Relaxed structures from a DFT study of interstitial C at the coincidence interface of IrAl(110) with O-terminated α-quartz SiO2(0001)

They can include metastable forms and reference structures, such as a clean host or a free molecule. Learned potentials proposed many of the starting structures, and made any amorphous part.

A periodic cell (Al63CIr63O72Si30), relaxed in r2SCAN with the first 38 atoms held:
229
Lattice="0 8.4671 0 -14.9678 0 0 -0.5509 -0.9643 24.3807" pbc="T T T"
Al -13.237 5.798 0.03
Ir -11.654 3.869 0.143
Al -4.306 5.952 0.079
Ir -8.662 8.091 0.149
Ir -5.742 3.913 0.219
Ir -14.893 3.962 0.206
Ir -8.649 4.043 0.19
Ir -2.746 4.045 0.237
Ir -14.695 8.234 0.212
Ir -11.917 8.236 0.198
Ir -2.844 8.154 0.217
Ir -5.69 8.269 0.213
Si -12.215 1.579 21.498
Si -9.733 5.807 21.552
Si -14.733 5.739 21.717
Si -7.29 1.727 21.75
Si -2.18 1.705 21.793
Si -4.706 5.992 21.775
O -13.592 0.952 21.983
O -0.994 4.904 22.312
O -10.976 5.304 22.412
O -5.91 1.82 22.624
O -8.476 5.984 22.592
O -3.346 6.146 22.655
O -8.473 1.477 22.832
O -11.264 1.665 22.831
O -3.3 1.253 22.92
O -0.937 1.65 22.893
O -5.817 5.534 22.92
O -13.713 5.913 22.992
Al -14.182 0.908 23.604
Al -2.096 5.154 23.636
Al -4.886 0.878 23.799
Al -7.585 5.045 23.811
Al -10.874 5.057 24.145
Al -10.785 0.637 24.218
Al -1.925 0.715 24.338
Al -7.863 0.76 24.372
Ir -8.774 1.666 2.146
Al -13.239 3.767 2.089
Al -10.238 3.793 2.132
Ir -11.761 5.904 2.149
Al -10.266 8.018 2.071
Al -1.269 8.022 2.145
Ir -14.768 1.716 2.197
Ir -11.743 1.675 2.175
Ir -5.775 1.691 2.211
Ir -2.782 1.681 2.193
Al -7.258 3.804 2.172
Al -4.265 3.781 2.196
Al -1.299 3.815 2.228
Ir -14.746 5.908 2.184
Ir -8.777 5.918 2.175
Ir -5.777 5.915 2.195
Ir -2.767 5.936 2.242
Al -13.277 8.044 2.209
Al -7.257 8.011 2.162
Al -4.273 8.044 2.222
Al -13.251 1.696 4.24
Al -10.281 1.684 4.222
Al -7.272 1.684 4.241
Al -13.267 5.918 4.231
Al -10.257 5.919 4.224
Al -7.285 5.921 4.24
Al -4.269 1.688 4.272
Al -1.285 1.692 4.255
Ir -14.748 3.799 4.307
Ir -11.763 3.807 4.263
Ir -8.767 3.783 4.27
Ir -5.772 3.802 4.306
Ir -2.782 3.805 4.329
Al -4.276 5.925 4.265
Al -1.267 5.929 4.279
Ir -14.758 8.048 4.297
Ir -11.76 8.02 4.267
Ir -8.778 8.041 4.266
Ir -5.779 8.029 4.296
Ir -2.767 8.036 4.322
Ir -11.76 1.683 6.341
Ir -8.779 1.686 6.344
Ir -11.765 5.914 6.34
Ir -8.765 5.907 6.335
Ir -14.75 1.682 6.381
Ir -5.776 1.67 6.359
Ir -2.772 1.671 6.39
Al -13.263 3.805 6.41
Al -10.27 3.799 6.389
Al -7.253 3.799 6.407
Al -4.275 3.802 6.434
Al -1.28 3.804 6.444
Ir -14.749 5.929 6.376
Ir -5.783 5.92 6.363
Ir -2.772 5.927 6.39
Al -13.255 8.037 6.423
Al -10.28 8.035 6.372
Al -7.283 8.032 6.399
Al -4.279 8.032 6.413
Al -1.257 8.042 6.451
Ir -11.741 3.804 8.432
Ir -8.764 3.809 8.433
Al -10.249 5.93 8.432
Ir -8.792 8.044 8.411
Al -13.226 1.711 8.487
Al -10.298 1.683 8.509
Al -7.281 1.7 8.461
Al -4.292 1.693 8.497
Ir -14.763 3.826 8.477
Ir -5.758 3.799 8.47
Ir -2.789 3.812 8.507
Al -13.276 5.914 8.511
Al -7.279 5.905 8.517
Al -4.302 5.917 8.489
Al -1.266 5.932 8.55
Ir -14.707 8.05 8.515
Ir -11.748 8.037 8.452
Ir -5.801 8.025 8.451
Ir -2.772 8.049 8.466
Al -1.259 1.705 8.557
Ir -11.727 5.842 10.443
Ir -5.794 1.641 10.494
Ir -8.804 1.694 10.493
Ir -14.652 1.798 10.521
Ir -8.785 5.95 10.526
Al -7.379 -0.39 10.576
Ir -2.897 1.469 10.61
Ir -11.745 1.745 10.588
Al -10.223 3.841 10.627
Ir -14.73 5.847 10.575
Ir -5.82 5.853 10.553
Ir -2.869 6.131 10.573
C -2.709 8.035 10.701
Ir -13.178 -0.408 10.892
Ir -1.388 3.778 10.907
Ir -4.135 3.807 10.999
Al -7.23 3.619 11.184
Al -13.192 3.772 11.229
Al -10.396 7.906 11.165
Al -4.778 7.914 11.403
Al -0.666 -0.326 11.472
Al -7.29 5.898 12.541
Al -10.026 1.685 12.588
Al -4.652 1.867 12.646
Al -12.842 6.126 12.599
Al -2.154 5.134 12.817
Al -1.021 2.306 12.92
O -10.337 -0.038 13.027
O -7.537 4.166 13.027
O -13.082 4.333 13.029
O -4.876 0.029 13.147
O -1.051 0.358 13.155
O -9.512 2.6 13.938
O -2.227 3.65 13.867
O -2.014 6.513 13.891
O -6.883 6.874 13.872
O -14.69 2.512 14.045
O -12.128 6.734 14.038
O -4.531 2.455 14.245
Si -11.117 -0.558 14.401
Si -5.858 -0.49 14.394
Si -13.699 3.686 14.436
Si -8.44 3.709 14.35
Si -1.373 7.862 14.481
O -6.699 0.766 14.941
Si -3.498 3.465 14.903
O -9.187 5.037 14.883
O -11.895 0.72 14.997
O -14.488 4.931 15.093
O -4.221 4.88 15.185
O -2.279 0.409 15.369
O -15.078 7.442 15.431
O -12.546 3.186 15.462
O -7.41 3.216 15.495
O -9.976 7.455 15.456
O -4.927 7.393 15.573
Si -6.927 1.817 16.143
Si -9.472 6.064 16.103
Si -12.049 1.814 16.174
O -2.821 2.891 16.243
Si -14.57 6.096 16.199
Si -4.487 6.026 16.298
Si -2.233 1.435 16.623
O -10.621 2.031 16.893
O -13.131 6.339 16.88
O -8.11 6.303 16.937
O -5.564 2.032 16.985
O -8.08 1.263 17.123
O -0.738 1.647 17.142
O -10.618 5.487 17.083
O -3.121 6.306 17.088
O -13.112 1.292 17.283
O -5.614 5.561 17.354
O -0.631 5.605 17.356
O -3.229 0.9 17.771
Si -9.488 1.441 17.883
Si -12.001 5.748 17.878
Si -7.072 5.719 18.022
Si -14.466 1.44 18.145
Si -2.022 5.802 18.145
Si -4.672 1.48 18.212
O -9.89 -0.007 18.471
O -12.451 4.337 18.52
O -7.532 4.265 18.547
O -5.428 0.234 18.869
O -2.515 4.446 18.88
O -14.77 0.11 19.018
O -9.325 2.459 19.127
O -11.812 6.815 19.07
O -14.372 2.698 19.154
O -4.466 2.677 19.276
O -7.018 6.698 19.317
O -1.865 6.936 19.272
Si -10.809 -0.552 19.688
Si -8.443 3.653 19.734
Si -13.314 3.766 19.761
Si -6.238 -0.544 20.004
Si -0.9 -0.497 20.033
Si -3.513 3.778 19.956
O -11.603 0.69 20.305
O -9.396 4.78 20.348
O -14.109 4.989 20.44
O -1.883 0.643 20.642
O -4.486 4.877 20.639
O -7.246 0.466 20.737
O -12.386 3.064 20.871
O -7.483 3.092 20.916
O -9.938 7.254 20.863
O -2.626 3.076 21.118
O -5.172 7.374 21.105
O -15.152 7.222 21.253

A periodic cell (Al63CIr63O72Si30), relaxed in r2SCAN with the first 38 atoms held:
229
Lattice="0 8.4671 0 -14.9678 0 0 -0.5509 -0.9643 24.3807" pbc="T T T"
Al -13.237 5.798 0.03
Ir -11.654 3.869 0.143
Al -4.306 5.952 0.079
Ir -8.662 8.091 0.149
Ir -5.742 3.913 0.219
Ir -14.893 3.962 0.206
Ir -8.649 4.043 0.19
Ir -2.746 4.045 0.237
Ir -14.695 8.234 0.212
Ir -11.917 8.236 0.198
Ir -2.844 8.154 0.217
Ir -5.69 8.269 0.213
Si -12.215 1.579 21.498
Si -9.733 5.807 21.552
Si -14.733 5.739 21.717
Si -7.29 1.727 21.75
Si -2.18 1.705 21.793
Si -4.706 5.992 21.775
O -13.592 0.952 21.983
O -0.994 4.904 22.312
O -10.976 5.304 22.412
O -5.91 1.82 22.624
O -8.476 5.984 22.592
O -3.346 6.146 22.655
O -8.473 1.477 22.832
O -11.264 1.665 22.831
O -3.3 1.253 22.92
O -0.937 1.65 22.893
O -5.817 5.534 22.92
O -13.713 5.913 22.992
Al -14.182 0.908 23.604
Al -2.096 5.154 23.636
Al -4.886 0.878 23.799
Al -7.585 5.045 23.811
Al -10.874 5.057 24.145
Al -10.785 0.637 24.218
Al -1.925 0.715 24.338
Al -7.863 0.76 24.372
Ir -8.779 1.662 2.149
Al -13.238 3.763 2.09
Al -10.241 3.79 2.136
Al -10.268 8.013 2.075
Al -1.269 8.017 2.145
Ir -14.768 1.711 2.2
Ir -11.746 1.67 2.183
Ir -5.78 1.687 2.209
Ir -2.784 1.677 2.186
Al -7.265 3.8 2.172
Al -4.269 3.779 2.192
Al -1.298 3.812 2.226
Ir -14.744 5.904 2.189
Ir -11.763 5.899 2.158
Ir -8.782 5.915 2.181
Ir -5.784 5.912 2.193
Ir -2.768 5.936 2.234
Al -13.277 8.038 2.214
Al -7.263 8.007 2.167
Al -4.278 8.04 2.221
Al -13.256 1.687 4.247
Al -10.284 1.677 4.229
Al -7.274 1.676 4.242
Al -1.29 1.686 4.249
Al -13.269 5.912 4.242
Al -10.261 5.913 4.238
Al -7.292 5.917 4.247
Al -4.279 1.682 4.264
Ir -14.748 3.793 4.309
Ir -11.768 3.801 4.277
Ir -8.773 3.777 4.277
Ir -5.781 3.798 4.299
Ir -2.787 3.8 4.307
Al -4.281 5.922 4.257
Al -1.273 5.924 4.276
Ir -14.763 8.037 4.307
Ir -11.763 8.01 4.282
Ir -8.785 8.034 4.275
Ir -5.783 8.023 4.299
Ir -2.771 8.032 4.315
Ir -8.779 1.673 6.346
Ir -14.763 1.673 6.382
Ir -11.768 1.673 6.352
Ir -5.778 1.662 6.363
Ir -2.783 1.678 6.363
Al -13.273 3.795 6.431
Al -10.273 3.792 6.401
Al -7.257 3.793 6.408
Al -4.297 3.794 6.41
Al -1.279 3.794 6.424
Ir -14.76 5.915 6.393
Ir -11.775 5.902 6.372
Ir -8.77 5.903 6.351
Ir -5.781 5.916 6.365
Ir -2.781 5.908 6.371
Al -13.265 8.027 6.429
Al -10.29 8.023 6.396
Al -7.282 8.024 6.406
Al -4.264 8.028 6.425
Al -1.292 8.034 6.461
Ir -8.761 3.797 8.439
Ir -2.807 3.806 8.43
Ir -8.788 8.032 8.429
Al -13.256 1.704 8.475
Al -10.281 1.661 8.477
Al -7.275 1.696 8.467
Al -4.26 1.672 8.51
Al -1.327 1.669 8.536
Ir -14.795 3.791 8.499
Ir -11.743 3.782 8.465
Ir -5.751 3.794 8.466
Al -13.309 5.893 8.535
Al -10.251 5.92 8.458
Al -7.256 5.894 8.518
Al -4.282 5.928 8.501
Al -1.307 5.936 8.537
Ir -14.732 8.05 8.51
Ir -11.78 8.037 8.491
Ir -5.798 8.024 8.463
Ir -2.794 8.039 8.486
Ir -8.822 1.671 10.494
Ir -5.762 1.653 10.479
Ir -11.749 5.83 10.465
Ir -8.742 5.935 10.522
Al -7.318 -0.387 10.608
Ir -2.842 1.488 10.637
Ir -14.688 1.788 10.572
Ir -11.809 1.82 10.596
Al -10.211 3.846 10.646
Ir -14.846 5.897 10.581
Ir -5.775 5.872 10.555
Ir -2.825 6.115 10.581
Ir -4.122 3.815 10.929
Ir -1.466 3.796 10.899
Ir -13.256 7.948 10.99
Al -10.324 7.884 11.111
Al -7.229 3.621 11.151
Al -13.349 3.866 11.168
Al -1.144 -0.385 11.347
Al -4.513 7.914 11.334
C -13.241 1.13 11.786
Al -7.259 5.888 12.538
Al -9.831 1.613 12.633
Al -4.578 1.816 12.613
Al -12.783 6.04 12.657
Al -2.154 5.19 12.827
Al -1.123 2.265 12.904
O -10.361 -0.058 13
O -7.508 4.157 13.02
O -13.17 4.281 13.01
O -4.845 0.011 13.11
O -1.112 0.313 13.109
O -2.263 3.686 13.84
O -6.863 6.874 13.862
O -9.436 2.56 13.989
O -2.048 6.505 13.967
O -14.81 2.495 14.06
O -12.061 6.65 14.081
O -4.531 2.459 14.198
Si -5.828 -0.488 14.361
Si -13.777 3.637 14.431
Si -8.382 3.706 14.362
Si -11.094 7.874 14.401
Si -1.369 7.865 14.478
O -6.677 0.768 14.91
Si -3.522 3.478 14.881
O -9.156 5.021 14.888
O -11.901 0.658 15.007
O -14.502 4.914 15.101
O -4.266 4.876 15.183
O -2.248 0.433 15.371
O -12.597 3.12 15.419
O -15.054 7.443 15.406
O -9.918 7.457 15.43
O -7.341 3.232 15.501
O -4.911 7.404 15.557
Si -6.903 1.807 16.126
Si -9.448 6.061 16.097
Si -12.065 1.776 16.16
O -2.834 2.904 16.217
Si -14.569 6.096 16.191
Si -4.487 6.036 16.288
Si -2.219 1.464 16.616
O -10.635 2.021 16.87
O -13.128 6.332 16.869
O -8.099 6.303 16.945
O -5.545 2.001 16.979
O -8.084 1.27 17.085
O -0.728 1.699 17.139
O -10.615 5.498 17.062
O -3.112 6.302 17.069
O -13.114 1.268 17.288
O -5.601 5.588 17.365
O -0.627 5.625 17.359
O -3.2 0.919 17.774
Si -9.487 1.448 17.857
Si -11.994 5.753 17.867
Si -7.059 5.726 18.031
Si -14.467 1.445 18.146
Si -2.025 5.804 18.139
Si -4.653 1.473 18.214
O -9.88 0.005 18.466
O -12.438 4.344 18.521
O -7.513 4.271 18.556
O -5.399 0.224 18.877
O -2.517 4.443 18.87
O -14.798 0.113 19.004
O -9.32 2.475 19.093
O -11.803 6.827 19.053
O -14.352 2.695 19.16
O -4.467 2.677 19.275
O -7.017 6.705 19.325
O -1.884 6.93 19.276
Si -10.801 -0.545 19.68
Si -8.441 3.657 19.728
Si -13.299 3.77 19.763
Si -6.228 -0.541 20.007
Si -0.914 -0.501 20.029
Si -3.511 3.779 19.952
O -11.6 0.691 20.305
O -9.396 4.779 20.347
O -14.101 4.988 20.444
O -1.892 0.636 20.648
O -4.482 4.879 20.638
O -7.239 0.473 20.731
O -12.374 3.067 20.874
O -7.492 3.089 20.916
O -9.936 7.253 20.856
O -2.622 3.076 21.112
O -5.171 7.377 21.115
O -15.152 7.219 21.244

A periodic cell (Al63CIr63O72Si30), relaxed in r2SCAN with the first 38 atoms held:
229
Lattice="0 8.4671 0 -14.9678 0 0 -0.5509 -0.9643 24.3807" pbc="T T T"
Al -13.237 5.798 0.03
Ir -11.654 3.869 0.143
Al -4.306 5.952 0.079
Ir -8.662 8.091 0.149
Ir -5.742 3.913 0.219
Ir -14.893 3.962 0.206
Ir -8.649 4.043 0.19
Ir -2.746 4.045 0.237
Ir -14.695 8.234 0.212
Ir -11.917 8.236 0.198
Ir -2.844 8.154 0.217
Ir -5.69 8.269 0.213
Si -12.215 1.579 21.498
Si -9.733 5.807 21.552
Si -14.733 5.739 21.717
Si -7.29 1.727 21.75
Si -2.18 1.705 21.793
Si -4.706 5.992 21.775
O -13.592 0.952 21.983
O -0.994 4.904 22.312
O -10.976 5.304 22.412
O -5.91 1.82 22.624
O -8.476 5.984 22.592
O -3.346 6.146 22.655
O -8.473 1.477 22.832
O -11.264 1.665 22.831
O -3.3 1.253 22.92
O -0.937 1.65 22.893
O -5.817 5.534 22.92
O -13.713 5.913 22.992
Al -14.182 0.908 23.604
Al -2.096 5.154 23.636
Al -4.886 0.878 23.799
Al -7.585 5.045 23.811
Al -10.874 5.057 24.145
Al -10.785 0.637 24.218
Al -1.925 0.715 24.338
Al -7.863 0.76 24.372
Ir -8.773 1.668 2.148
Al -13.241 3.768 2.086
Al -10.238 3.795 2.127
Ir -11.762 5.907 2.145
Al -10.265 8.02 2.072
Al -1.271 8.025 2.146
Ir -14.772 1.717 2.193
Ir -11.745 1.675 2.173
Ir -5.775 1.693 2.217
Ir -2.786 1.681 2.191
Al -7.257 3.807 2.172
Al -4.268 3.785 2.195
Al -1.302 3.818 2.224
Ir -14.749 5.91 2.179
Ir -8.775 5.922 2.175
Ir -5.778 5.919 2.2
Ir -2.771 5.942 2.238
Al -13.28 8.046 2.209
Al -7.257 8.015 2.168
Al -4.278 8.047 2.226
Al -13.26 1.695 4.236
Al -10.282 1.684 4.219
Al -13.272 5.922 4.223
Al -10.26 5.926 4.217
Al -7.282 5.932 4.249
Al -7.268 1.685 4.251
Al -4.274 1.692 4.28
Al -1.289 1.694 4.252
Ir -14.753 3.801 4.297
Ir -11.766 3.809 4.253
Ir -8.771 3.788 4.262
Ir -5.774 3.809 4.312
Ir -2.785 3.809 4.314
Al -4.279 5.934 4.269
Al -1.273 5.934 4.273
Ir -14.765 8.049 4.295
Ir -11.763 8.022 4.265
Ir -8.777 8.044 4.272
Ir -5.777 8.036 4.315
Ir -2.773 8.042 4.324
Ir -11.769 1.682 6.332
Ir -8.785 1.688 6.344
Ir -11.771 5.918 6.331
Ir -8.777 5.916 6.333
Ir -14.761 1.679 6.379
Ir -5.769 1.686 6.391
Ir -2.774 1.691 6.385
Al -13.272 3.804 6.387
Al -10.28 3.801 6.373
Al -7.29 3.806 6.373
Al -4.252 3.81 6.43
Al -1.277 3.806 6.438
Ir -14.755 5.931 6.365
Ir -5.776 5.933 6.39
Ir -2.776 5.924 6.382
Al -13.266 8.04 6.421
Al -10.29 8.04 6.378
Al -7.275 8.046 6.416
Al -4.26 8.045 6.449
Al -1.28 8.047 6.461
Ir -11.756 3.806 8.406
Ir -8.78 3.807 8.422
Ir -5.78 3.829 8.423
Al -10.267 5.935 8.431
Ir -8.796 8.05 8.421
Al -13.239 1.714 8.475
Al -10.322 1.685 8.486
Al -7.301 1.702 8.471
Al -4.22 1.687 8.549
Ir -14.75 3.82 8.459
Ir -2.764 3.832 8.486
Al -13.281 5.913 8.484
Al -7.326 5.94 8.485
Al -1.266 5.948 8.53
Al -4.234 5.962 8.536
Ir -14.718 8.047 8.519
Ir -11.769 8.039 8.464
Ir -5.785 8.061 8.525
Ir -2.764 8.054 8.497
Al -1.291 1.699 8.563
Ir -11.76 5.83 10.432
Ir -14.681 1.692 10.497
Ir -8.857 1.65 10.487
Ir -5.777 1.799 10.525
C -5.588 3.871 10.506
Ir -14.732 5.885 10.545
Ir -8.806 5.937 10.524
Ir -5.869 5.874 10.512
Al -7.349 -0.363 10.612
Ir -11.761 1.729 10.571
Al -10.316 3.832 10.6
Ir -2.705 6.125 10.586
Ir -2.796 1.421 10.693
Ir -1.202 3.768 10.917
Ir -13.274 8.033 10.911
Al -7.643 3.64 11.234
Al -13.266 3.744 11.199
Ir -3.865 3.748 11.232
Al -10.481 7.889 11.176
Al -4.462 7.847 11.29
Al -1.006 -0.394 11.38
Al -7.359 5.914 12.543
Al -10.075 1.668 12.589
Al -12.809 6.072 12.604
Al -4.492 1.659 12.681
Al -2.091 5.118 12.849
Al -1.063 2.237 12.924
O -10.368 -0.059 13.032
O -7.579 4.165 13.032
O -13.115 4.296 13.011
O -4.848 -0.104 13.096
O -1.058 0.289 13.147
O -9.533 2.58 13.935
O -2.185 3.613 13.89
O -6.901 6.828 13.892
O -14.691 2.45 14.016
O -1.997 6.459 13.965
O -12.109 6.677 14.049
O -4.452 2.339 14.251
Si -5.83 -0.56 14.367
Si -13.716 3.633 14.419
Si -8.457 3.676 14.367
Si -11.118 7.868 14.415
Si -1.339 7.823 14.496
O -6.642 0.718 14.919
Si -3.469 3.406 14.904
O -9.191 4.997 14.923
O -11.91 0.662 15.023
O -14.492 4.874 15.102
O -4.24 4.796 15.188
O -2.236 0.375 15.391
O -12.545 3.141 15.433
O -15.027 7.411 15.428
O -7.394 3.162 15.465
O -4.896 7.326 15.543
O -9.958 7.429 15.454
Si -6.901 1.767 16.117
Si -9.447 6.051 16.124
Si -12.041 1.787 16.173
Si -14.539 6.057 16.194
O -2.795 2.862 16.26
Si -4.462 5.967 16.284
Si -2.209 1.405 16.639
O -10.601 2.015 16.867
O -13.091 6.297 16.856
O -8.07 6.303 16.927
O -5.55 2.008 16.971
O -8.066 1.222 17.093
O -10.575 5.487 17.132
O -3.083 6.249 17.052
O -0.717 1.624 17.163
O -13.087 1.291 17.309
O -5.58 5.545 17.369
O -0.588 5.593 17.373
O -3.218 0.873 17.778
Si -9.468 1.428 17.862
Si -11.978 5.74 17.89
Si -7.043 5.717 18.024
Si -1.992 5.794 18.138
Si -14.444 1.436 18.165
Si -4.656 1.478 18.206
O -9.884 -0.01 18.467
O -12.427 4.332 18.537
O -7.52 4.27 18.549
O -5.422 0.251 18.886
O -2.481 4.454 18.904
O -14.739 0.112 19.047
O -9.301 2.457 19.096
O -11.821 6.828 19.069
O -14.362 2.704 19.161
O -4.446 2.693 19.249
O -1.856 6.957 19.239
O -7.001 6.7 19.314
Si -10.808 -0.548 19.684
Si -8.438 3.653 19.727
Si -13.305 3.77 19.77
Si -6.231 -0.54 20.01
Si -0.897 -0.493 20.032
Si -3.502 3.785 19.954
O -11.595 0.698 20.303
O -9.395 4.773 20.35
O -14.103 4.996 20.44
O -1.881 0.646 20.639
O -4.483 4.88 20.636
O -7.249 0.461 20.743
O -12.385 3.069 20.885
O -7.482 3.088 20.912
O -9.938 7.252 20.857
O -2.632 3.076 21.124
O -5.168 7.378 21.112
O -15.169 7.217 21.259

A periodic cell (Al63CIr63O72Si30), relaxed in r2SCAN with the first 38 atoms held:
229
Lattice="0 8.4671 0 -14.9678 0 0 -0.5509 -0.9643 24.3807" pbc="T T T"
Al -13.237 5.798 0.03
Ir -11.654 3.869 0.143
Al -4.306 5.952 0.079
Ir -8.662 8.091 0.149
Ir -5.742 3.913 0.219
Ir -14.893 3.962 0.206
Ir -8.649 4.043 0.19
Ir -2.746 4.045 0.237
Ir -14.695 8.234 0.212
Ir -11.917 8.236 0.198
Ir -2.844 8.154 0.217
Ir -5.69 8.269 0.213
Si -12.215 1.579 21.498
Si -9.733 5.807 21.552
Si -14.733 5.739 21.717
Si -7.29 1.727 21.75
Si -2.18 1.705 21.793
Si -4.706 5.992 21.775
O -13.592 0.952 21.983
O -0.994 4.904 22.312
O -10.976 5.304 22.412
O -5.91 1.82 22.624
O -8.476 5.984 22.592
O -3.346 6.146 22.655
O -8.473 1.477 22.832
O -11.264 1.665 22.831
O -3.3 1.253 22.92
O -0.937 1.65 22.893
O -5.817 5.534 22.92
O -13.713 5.913 22.992
Al -14.182 0.908 23.604
Al -2.096 5.154 23.636
Al -4.886 0.878 23.799
Al -7.585 5.045 23.811
Al -10.874 5.057 24.145
Al -10.785 0.637 24.218
Al -1.925 0.715 24.338
Al -7.863 0.76 24.372
Ir -8.774 1.662 2.145
Al -13.239 3.763 2.09
Al -10.239 3.79 2.131
Al -10.268 8.014 2.073
Al -1.264 8.019 2.149
Ir -14.766 1.71 2.207
Ir -11.745 1.67 2.18
Ir -5.771 1.687 2.208
Ir -2.776 1.677 2.191
Al -7.259 3.801 2.168
Al -4.261 3.779 2.191
Al -1.293 3.813 2.228
Ir -14.742 5.906 2.194
Ir -11.763 5.902 2.154
Ir -8.777 5.916 2.174
Ir -5.776 5.914 2.192
Ir -2.761 5.937 2.238
Al -13.278 8.04 2.216
Al -7.256 8.008 2.164
Al -4.27 8.041 2.223
Al -10.279 1.678 4.22
Al -7.265 1.677 4.236
Al -13.268 5.915 4.246
Al -10.256 5.916 4.225
Al -7.282 5.92 4.237
Al -13.254 1.688 4.254
Al -4.263 1.683 4.269
Al -1.282 1.686 4.264
Ir -14.745 3.793 4.318
Ir -11.763 3.802 4.265
Ir -8.765 3.778 4.264
Ir -5.77 3.799 4.29
Ir -2.778 3.801 4.312
Al -4.269 5.924 4.26
Al -1.264 5.927 4.286
Ir -14.758 8.041 4.322
Ir -11.76 8.014 4.277
Ir -8.776 8.036 4.265
Ir -5.772 8.025 4.297
Ir -2.761 8.034 4.324
Ir -11.752 1.675 6.344
Ir -8.77 1.677 6.336
Ir -11.759 5.908 6.35
Ir -8.76 5.904 6.332
Ir -14.759 1.678 6.413
Ir -5.765 1.666 6.355
Ir -2.771 1.681 6.386
Al -13.255 3.798 6.416
Al -10.26 3.794 6.38
Al -7.243 3.794 6.384
Al -4.293 3.797 6.407
Al -1.286 3.798 6.435
Ir -14.757 5.92 6.408
Ir -5.775 5.914 6.357
Ir -2.772 5.913 6.38
Al -13.26 8.031 6.449
Al -10.279 8.027 6.38
Al -7.273 8.026 6.394
Al -4.253 8.03 6.429
Al -1.285 8.038 6.486
Al -7.265 1.693 8.437
Ir -11.711 3.79 8.428
Ir -8.734 3.805 8.409
Ir -2.831 3.825 8.435
Al -10.232 5.922 8.441
Ir -8.776 8.034 8.412
Al -13.189 1.695 8.476
Al -10.253 1.675 8.49
Al -4.262 1.675 8.514
Ir -14.747 3.825 8.482
Ir -5.754 3.8 8.469
Al -13.229 5.918 8.512
Al -7.261 5.905 8.505
Al -4.29 5.94 8.492
Ir -11.743 8.029 8.489
Ir -5.8 8.021 8.452
Ir -2.8 8.039 8.508
Al -1.299 1.683 8.605
Al -1.293 5.95 8.584
Ir -14.739 8.044 8.576
Ir -5.798 1.604 10.467
Ir -8.746 1.683 10.486
Ir -14.554 1.81 10.528
Ir -11.691 5.821 10.478
Ir -8.743 5.949 10.522
Ir -5.802 5.897 10.545
Al -7.33 -0.407 10.609
Ir -2.917 1.447 10.649
Ir -11.653 1.665 10.573
Al -10.134 3.825 10.573
Ir -14.643 5.792 10.596
Ir -2.864 6.092 10.58
C -14.654 3.801 10.797
Ir -1.593 3.725 10.915
Ir -4.314 3.788 10.935
Ir -13.227 8.034 10.895
Al -7.186 3.615 11.189
Al -10.364 7.868 11.199
Al -0.956 -0.342 11.299
Al -4.517 7.902 11.348
Al -12.691 3.689 11.461
Al -7.281 5.898 12.542
Al -10.004 1.676 12.573
Al -4.61 1.811 12.615
Al -12.81 6.127 12.631
Al -2.229 5.228 12.834
Al -1.148 2.267 12.933
O -10.299 -0.045 13.048
O -7.516 4.168 13.029
O -4.877 0.015 13.116
O -1.08 0.336 13.097
O -12.957 4.326 13.155
O -2.274 3.711 13.85
O -9.513 2.62 13.914
O -6.879 6.87 13.874
O -14.745 2.556 13.961
O -2.07 6.54 13.967
O -12.14 6.782 14.064
O -4.539 2.467 14.198
Si -8.436 3.718 14.342
Si -11.103 -0.532 14.418
Si -5.854 -0.482 14.368
Si -13.748 3.683 14.471
Si -1.375 7.894 14.467
O -6.7 0.774 14.916
Si -3.54 3.492 14.884
O -9.182 5.05 14.875
O -11.875 0.758 14.996
O -14.543 4.948 15.078
O -4.282 4.895 15.172
O -2.247 0.491 15.336
O -15.081 7.47 15.422
O -7.419 3.218 15.495
O -9.98 7.466 15.483
O -12.668 3.156 15.556
O -4.926 7.42 15.564
Si -6.937 1.812 16.129
Si -9.483 6.061 16.105
Si -12.077 1.798 16.214
O -2.848 2.932 16.225
Si -14.596 6.114 16.192
Si -4.509 6.047 16.288
Si -2.228 1.49 16.611
O -10.649 2.046 16.923
O -13.151 6.327 16.87
O -5.574 2.02 16.977
O -8.134 6.298 16.957
O -8.1 1.259 17.101
O -0.732 1.719 17.131
O -10.642 5.469 17.063
O -3.138 6.31 17.078
O -13.119 1.218 17.314
O -5.63 5.585 17.35
O -0.652 5.633 17.357
O -3.216 0.929 17.753
Si -9.495 1.443 17.885
Si -12.017 5.74 17.868
Si -7.082 5.723 18.031
Si -14.483 1.429 18.15
Si -2.05 5.797 18.141
Si -4.673 1.476 18.202
O -9.895 -0.006 18.47
O -12.465 4.332 18.517
O -7.523 4.264 18.556
O -5.409 0.214 18.854
O -2.539 4.426 18.853
O -14.845 0.09 18.981
O -9.311 2.453 19.131
O -11.816 6.811 19.056
O -14.359 2.668 19.176
O -4.484 2.664 19.281
O -7.025 6.701 19.325
O -1.914 6.902 19.301
Si -10.817 -0.556 19.682
Si -8.439 3.654 19.74
Si -13.313 3.758 19.767
Si -6.23 -0.543 19.999
Si -0.939 -0.517 20.032
Si -3.524 3.769 19.95
O -11.614 0.684 20.303
O -9.397 4.78 20.347
O -14.113 4.978 20.444
O -4.485 4.875 20.639
O -7.234 0.479 20.723
O -1.905 0.628 20.651
O -12.373 3.066 20.874
O -7.484 3.099 20.928
O -9.944 7.251 20.858
O -2.622 3.072 21.105
O -5.171 7.374 21.106
O -15.151 7.218 21.24
